scalar-relativistic r2SCAN gives an isolated P⁰–Pb⁰ atom pair (lowest electronic state found) a highest occupied orbital energy (0.7 Å apart) of -3.64 eV, a highest occupied orbital energy (0.8 Å apart) of -3.17 eV, a highest occupied orbital energy (0.9 Å apart) of -3.33 eV, a highest occupied orbital energy (1 Å apart) of -3.59 eV, a highest occupied orbital energy (1.1 Å apart) of -3.82 eV and a highest occupied orbital energy (1.2 Å apart) of -4.06 eV. scalar-relativistic r2SCAN predicts that an isolated pair of neutral Zn and Ag atoms (lowest electronic state found) has a highest occupied orbital energy (1.3 Å apart) of -3.86 eV, a highest occupied orbital energy (1.4 Å apart) of -3.90 eV, a highest occupied orbital energy (1.5 Å apart) of -3.95 eV, a highest occupied orbital energy (1.6 Å apart) of -4.01 eV, a highest occupied orbital energy (1.8 Å apart) of -4.11 eV and a highest occupied orbital energy (2 Å apart) of -4.20 eV.